First-principles data

r²SCANh gives Ir15 La16 O48 Tb1 in #1 (remark: 4f levels left out) a computed energy band gap of 1.94 eV.